Simulation summary

Within r2SCAN, interstitial H at the Σ5 (310)[001] symmetric tilt grain boundary in fluorite NiSi2 (most stable interstitial site, one solute atom per 0.92 nm²) (remark: not checked against measurements) is found to have a segregation energy from an interstitial site in bulk NiSi2 (negative if bound) of -1.26 eV.